Calculated properties

Crystal & Symmetry & Functional & Electrons per atom (filled shells, C 2p) & Band centre from the valence band top (filled shells, C 2p) [eV] & Electrons per atom (filled shells, H 1s) & Band centre from the valence band top (filled shells, H 1s) [eV] & Electrons per atom (filled shells, O 2p) & Band centre from the valence band top (filled shells, O 2p) [eV] \\
\hline
C14H9F3N4O & P-1 & r²SCAN+rVV10 & 2.6 & -5.24 & 0.7 & -6.24 & 4.7 & -3.29 \\